Calculated properties

Au4AgSn3 (Pmm2), +2% uniaxial strain along [001] by PET-OMat-S (machine-learned potential) -> V/N 23.2 Å^3/atom